Calculated properties

RPBE//rev-vdW-DF2 gives decomposition of adsorbed MoO(OH) to adsorbed MoO and adsorbed OH on the Mo(321) surface an Ea from the adsorbed reactant of 0.58 eV.